When bis(acetylacetonato)dicarbonylruthenium adsorbed on a full inhibitor layer of (dimethylamino)trimethylsilane (bound by SiMe3(NMe2) + H* → SiC3H9* + C2H7N; 0.7 per nm²) on methyl-functionalized amorphous SiO2 (model of SiOCH) with 2.8 Si-CH3/nm² and 1.4 OH/nm² (A = 1.45 nm² per cell) is calculated with transition-state theory on optB88-vdW//r2SCAN+rVV10 (remark: not checked against measurements; one patch of a glass that a learned potential made; the slab may have a lower form; with estimated vibrations), the Arrhenius parameter Ea of molecular desorption at 250 °C is 1.19 eV, the log10 of the molecular desorption rate constant in s⁻¹ at 150 °C is 4.5, the log10 of the molecular desorption rate constant in s⁻¹ at 250 °C is 7.2 and the log10 of the molecular desorption rate constant in s⁻¹ at 350 °C is 9.1. When (cyclopentadienyl)tris(dimethylamido)hafnium adsorbed on a full inhibitor layer of iodoethane (bound by EtI → C2H5* + I*; 1.7 per nm²), less one molecule per cell, on amorphous HfO2 with 6.7 OH per nm² (1.19 nm² cell) is calculated with transition-state theory on optB88-vdW//r2SCAN+rVV10 (remark: not checked against measurements; one patch of a glass that a learned potential made; with estimated vibrations), the Arrhenius parameter Ea of molecular desorption at 250 °C is 1.44 eV, the log10 of the molecular desorption rate constant in s⁻¹ at 150 °C is 1.9, the log10 of the molecular desorption rate constant in s⁻¹ at 250 °C is 5.2 and the log10 of the molecular desorption rate constant in s⁻¹ at 350 °C is 7.5. We ran transition-state theory on rev-vdW-DF2//r2SCAN+rVV10 on MoO2Cl2 adsorbed on a full inhibitor layer of ethanethiol (bound by EtSH + OH* → C2H5S* + H2O; 4.5 per nm²), less one molecule per cell, on a-Al2O3 slab with 7.2 surface OH per nm² (A = 1.11 nm² per cell) (remark: not checked against measurements; one patch of a glass that a learned potential made; the slab has a lower form; with estimated vibrations) and found that its Arrhenius parameter Ea of molecular desorption at 400 °C is 0.97 eV, its log10 of the molecular desorption rate constant in s⁻¹ at 250 °C is 8.8, its log10 of the molecular desorption rate constant in s⁻¹ at 400 °C is 10.9 and its log10 of the molecular desorption rate constant in s⁻¹ at 550 °C is 12.2. When tetrakis(ethylmethylamido)hafnium adsorbed on Ru(0001), with a quarter layer of O in hcp hollows (2×2) (1.01 nm² cell) is calculated with transition-state theory on optB88-vdW//r2SCAN+rVV10 (remark: not checked against measurements; crowded by its periodic images), the Arrhenius parameter Ea of molecular desorption at 250 °C is 2.70 eV, the log10 of the molecular desorption rate constant in s⁻¹ at 150 °C is -8.7, the log10 of the molecular desorption rate constant in s⁻¹ at 250 °C is -2.5, the log10 of the molecular desorption rate constant in s⁻¹ at 350 °C is 1.6 and the log10 of the molecular desorption rate constant in s⁻¹ at 450 °C is 4.6. We ran transition-state theory on r2SCAN+rVV10 on MoO2Cl2 adsorbed on a full inhibitor layer of 1,2-ethanedithiol (bound by ethanedithiol + NH2* → C2H5S2* + NH3; 3.4 per nm²), less one molecule per cell, on amorphous Si3N4 with 4.3 NH2 and 4.3 NH per nm² (1.16 nm² cell) (remark: not checked against measurements; one patch of a glass that a learned potential made; the reference layer relaxed to a lower form; the slab has a lower form; with estimated vibrations) and found that its Arrhenius parameter Ea of molecular desorption at 400 °C is 0.81 eV, its log10 A (s⁻¹), molecular desorption, 400 °C is 18.8, its log10 of the molecular desorption rate constant in s⁻¹ at 250 °C is 10.9 and its log10 of the molecular desorption rate constant in s⁻¹ at 400 °C is 12.7. When 1-hexyne adsorbed on clean Mo(110) (A = 1.12 nm² per cell) is calculated with transition-state theory on r2SCAN+rVV10, the Arrhenius parameter Ea of molecular desorption at 250 °C is 4.64 eV, the log10 A (s⁻¹), molecular desorption, 250 °C is 19.2, the log10 of the molecular desorption rate constant in s⁻¹ at 150 °C is -36.0, the log10 of the molecular desorption rate constant in s⁻¹ at 250 °C is -25.5, the log10 of the molecular desorption rate constant in s⁻¹ at 350 °C is -18.3 and the log10 of the molecular desorption rate constant in s⁻¹ at 450 °C is -13.2. We ran transition-state theory on optB88-vdW//r2SCAN+rVV10 on Mo(CO)6 adsorbed on a full inhibitor layer of 1,2,4-triazole (bound by triazole → C2H3N3*; 2.7 per nm²) on bare W(110) (1.48 nm² cell) (remark: not checked against measurements; with estimated vibrations) and found that its Arrhenius parameter Ea of molecular desorption at 250 °C is 0.88 eV, its log10 of the molecular desorption rate constant in s⁻¹ at 150 °C is 9.0, its log10 of the molecular desorption rate constant in s⁻¹ at 250 °C is 11.1 and its log10 of the molecular desorption rate constant in s⁻¹ at 350 °C is 12.4. When bis(dimethylamino)dimethylsilane adsorbed on TiN(111) ending in a complete oxygen layer at the would-be nitrogen sites, with every third O atom bonded to H (A = 0.93 nm² per cell) is calculated with transition-state theory on r2SCAN+rVV10 (remark: not checked against measurements), the Arrhenius parameter Ea of molecular desorption at 250 °C is 1.13 eV, the log10 A (s⁻¹), molecular desorption, 250 °C is 18.8, the log10 of the molecular desorption rate constant in s⁻¹ at 150 °C is 5.3, the log10 of the molecular desorption rate constant in s⁻¹ at 250 °C is 7.9, the log10 of the molecular desorption rate constant in s⁻¹ at 350 °C is 9.6 and the log10 of the molecular desorption rate constant in s⁻¹ at 450 °C is 10.9.